Simulation summary

compound, symmetry, functional, remark, ΔE_mix vs. C2/c YNbO4 and C2/c YTaO4 [meV/atom]
Y2TaNbO8, No. 5, revTPSS, doubtful: it includes the strain energy of another functional's geometry, 0.030